Formula & Case & Functional & Remark & Result \\
\hline
gaseous Ni(CO)3(py) & name: tricarbonyl(pyridine)nickel & B2GP-PLYP-D3(BJ)//ωB97X-D3(BJ) & not checked against measurements & AEA 0.39 eV; E(neutral) − E(anion) at the anion's equilibrium geometry 0.39 eV \\
gaseous ZnH(OiPr) & name: hydrido(isopropoxo)zinc & CCSD(T)//ωB97X-D3(BJ) & not checked against measurements; the ion is at best metastable & AEA -0.06 eV; E(neutral) − E(anion) at the anion's equilibrium geometry 0.87 eV \\
gaseous CF3OCF3 & name: bis(trifluoromethyl) ether & PBE0-D3(BJ)//ωB97X-D3(BJ) & not checked against measurements & adiabatic electron affinity (AEA) with the anion as a loose complex of fragments 0.27 eV; anion vertical detachment energy (anion consists of loosely bound fragments) 4.83 eV \\
gaseous Ni(C2H4)(CO)3 & name: tricarbonyl(ethylene)nickel & r2SCAN-D4//ωB97X-D3(BJ) & not checked against measurements & adiabatic electron affinity (AEA) with the anion as a loose complex of fragments 0.71 eV; anion vertical detachment energy (anion consists of loosely bound fragments) 1.56 eV \\
gaseous NbCl4(OH2) & name: aquatetrachloroniobium & ωB97M-V//ωB97X-D3(BJ) & not checked against measurements & AEA 2.52 eV \\
gaseous CHF2CN & name: difluoroacetonitrile & ωB97M-V//ωB97X-D3(BJ) & not checked against measurements; the ion is at best metastable; a dipole-bound anion wouldn't show in this basis & adiabatic electron affinity with substantial bond lengthening in the anion -0.18 eV \\
gaseous Li(OH) & name: hydroxolithium & r2SCAN-D4//ωB97X-D3(BJ) & not checked against measurements; more diffuse functions might bind the anion more & AEA 0.27 eV; E(neutral) − E(anion) at the anion's equilibrium geometry 0.26 eV \\
gaseous AlMe2(OH) & name: hydroxodimethylaluminium & CCSD(T)//ωB97X-D3(BJ) & not checked against measurements; the ion is at best metastable & AEA -0.10 eV; E(neutral) − E(anion) at the anion's equilibrium geometry 0.61 eV \\